First-principles data

The pair formed by an off-center F_Mo substitutional defect and an interstitial C atom in Mo [Im-3m] (108-site supercell, C–F distance 2.62 Å, no shared host neighbors, C coordinated by 5 Mo and F by 4 Mo) was studied in RPBE on rescaled r2SCAN geometries (remark: not checked against measurements; may include binding to the vacancy beside F; the interaction reaches far, so further shells and periodic images may matter), where its Eb (positive if bound) equals 0.274 eV.